First-principles data

We ran derived from r2SCAN and from AFQMC on cohesion (with the RPA's size correction) on ZnAlPSe (R3m) and found that its cohesive energy by AFQMC per volume is 0.1672 eV/Å³.
When thortveitite (Sc2Si2O7) (C2/m) is calculated with derived from r2SCAN and from AFQMC on cohesion (with the RPA's size correction), the cohesive energy by AFQMC per volume is 0.5925 eV/Å³.
We ran derived from r2SCAN and from AFQMC on cohesion (with the RPA's size correction) on CaB2C6 (Fmm2) and found that its cohesive energy by AFQMC per volume is 0.591 eV/Å³.
We ran derived from r2SCAN and from AFQMC on cohesion (with the RPA's size correction) on scheelite-type BaWO4 (I4_1/a) and found that its cohesive energy by AFQMC per volume is 0.3827 eV/Å³.
When chalcopyrite-type CuPN2 is calculated with derived from r2SCAN and from AFQMC on cohesion (with the RPA's size correction), the cohesive energy by AFQMC per volume is 0.4699 eV/Å³.
We ran derived from r2SCAN and from AFQMC on cohesion (with the RPA's size correction) on SrCu2S2 (P-3m1) and found that its cohesive energy by AFQMC per volume is 0.2185 eV/Å³.
We ran derived from r2SCAN and from AFQMC on cohesion (with the RPA's size correction) on zinc-blende AlP (F-43m) and found that its cohesive energy by AFQMC per volume is 0.2098 eV/Å³.
We ran derived from r2SCAN and from AFQMC on cohesion (with the RPA's size correction) on Li5PS (P4/mmm) and found that its cohesive energy by AFQMC per volume is 0.2249 eV/Å³.
When PbO (P4/nmm) is calculated with derived from r2SCAN and from AFQMC on cohesion (with the RPA's size correction), the cohesive energy by AFQMC per volume is 0.2024 eV/Å³.
When LiBeN (P2_1/c) is calculated with derived from r2SCAN and from AFQMC on cohesion (with the RPA's size correction), the cohesive energy by AFQMC per volume is 0.5149 eV/Å³.
We ran derived from r2SCAN and from AFQMC on cohesion (with the RPA's size correction) on Rb2Mg2S3 (C2/m) and found that its cohesive energy by AFQMC per volume is 0.1279 eV/Å³.
We ran derived from r2SCAN and from AFQMC on cohesion (with the RPA's size correction) on Ruddlesden-Popper Sr2TiO4 (I4/mmm) and found that its cohesive energy by AFQMC per volume is 0.4408 eV/Å³.
When LiSi2N3 (Cmc2_1) is calculated with derived from r2SCAN and from AFQMC on cohesion (with the RPA's size correction), the cohesive energy by AFQMC per volume is 0.5798 eV/Å³.
We ran derived from r2SCAN and from AFQMC on cohesion (with the RPA's size correction) on BeCdGe2P4 (I-4) and found that its cohesive energy by AFQMC per volume is 0.1793 eV/Å³.
When thortveitite-type In2Si2O7 is calculated with derived from r2SCAN and from AFQMC on cohesion (with the RPA's size correction), the cohesive energy by AFQMC per volume is 0.4693 eV/Å³.